Computed values

compound & symmetry & system & method & remark & mean electron effective mass [m_e] \\
\hline
SiS2 & P42/nmc & sheet, 1 layer & rSCAN & - & 0.28 \\
Ge1 S1 Se1 Sn1 & No. 6 & free-standing 2D crystal, 4 layers thick & DFT-LDA & doubtful & 0.31 \\
Se2 Sn1 Zn1 & No. 160 & free-standing 2D crystal, layer number N = 1 & PBE+D3(BJ) & doubtful & 0.44 \\
Mo1 Na2 O6 Zr1 & No. 146 & - & DFT (PBE) & doubtful & 0.99 \\
C2 Cd1 Co1 O6 & No. 148 & - & DFT (PBE) & doubtful & 3.21 \\
Ba2 Mn1 O3 & No. 15 & - & DFT (PBE) & not the ground state & 1.25 \\
Ga1 In1 S3 & No. 155 & - & DFT (PBEsol) & - & 0.07 \\
S1 Se5 Sn3 & No. 8 & free-standing 2D crystal, 4 layers thick & DFT-LDA & doubtful & 0.36 \\
2H-cadmium(II) iodide & - & free-standing 2D crystal, 2 layers thick & PBEsol+D3(BJ) & - & 0.42 \\
Ge1 O6 Si2 & No. 21 & - & DFT (PBE) & - & 0.55 \\
Br5 Cs2 I1 Li1 Sb1 & No. 8 & - & DFT (PBE) & - & 0.19 \\
Ge1 Mg2 N4 Si1 & No. 7 & - & DFT-LDA & - & 0.30 \\